| Crystal | Symmetry | Functional | Remark | Alloy formation enthalpy from the R$\bar{3}$m parent compounds BaHfP$_{2}$ and BaHfSb$_{2}$ [meV atom⁻¹] |
|---|---|---|---|---|
| Hf$_{3}$Ba$_{3}$Sb$_{2}$P$_{4}$ | P$\bar{1}$, triclinic | LDA | doubtful: it includes the strain energy of another functional's geometry | 29.07 |